Formula  Symmetry  Method  Formation energy [eV/atom]
hexagonal YHfB<sub>4</sub>  P6/mmm  HSE  -0.87
tetragonal Re<sub>3</sub>Si<sub>4</sub>  I4/mmm  HSE  -0.34
tetragonal Ba<sub>2</sub>AuSb  P4/mmm  r²SCAN  -1.02
tetragonal CsRbK<sub>2</sub>OI<sub>2</sub>  I4mm  r2SCAN+D3(BJ)  -1.66
cubic TiRuIrGa  F-43m  TM  -0.84
orthorhombic ScHf<sub>4</sub>Ti  Amm2  PET-OMAD-S (machine-learned potential)  0.02
orthorhombic TaW<sub>3</sub>Mo<sub>4</sub>  Pmmm  LDA  -0.08
rhombohedral Ga<sub>3</sub>AlP<sub>3</sub>Sb  R3m  PET-OMat-S (machine-learned potential)  -0.33